Computed values

Compound	Symmetry	Theory	Remark	net spin moment [μB/atom]
Ni4Co2O5(O2)	P-3m1	r²SCAN+U	-	0.00
Li13Zn11N12	P3m1	DFT-r2SCAN	-	0.00
La19Ni11O40	P1	r²SCAN+U	the magnetic order is undecided	0.07
Gd8IrTa7O32	C2	DFT-r2SCAN	the magnetic order is undecided	0.54
MgBe2Cl6	Fdd2	DFT-r2SCAN	-	0.00
FeGa2Ge	P42nm	r²SCAN+rVV10	-	0.00
Cu3Mg2SbO6	C2/m	DFT-r2SCAN	-	0.00
NaTaW3O12	C2/c	SCAN	-	0.00
Ba4Mn4MoO3(PO4)(P2O7)3	P1	r²SCAN+U	-	0.00
sodalite-type Na4Ga3Ge3O12(BH4)	-	DFT-r2SCAN	-	0.00
CoGeTe	R3	DFT-r2SCAN	the magnetic order is undecided	0.00
Ba2CuRuO6	P4/mmm	DFT-r2SCAN	-	0.00
Al15Ti8NbO40	Pm	DFT-HSE06	the magnetic order is undecided	0.03
Na2Ni3Ge4	P-3m1	r²SCAN+rVV10	-	0.00
Ti3Ni2Pt6Cu	P4/mmm	DFT-r2SCAN	the magnetic order is undecided	0.05
ordered MgSe0.75S0.25	I-42m	r²SCAN+rVV10	-	0.00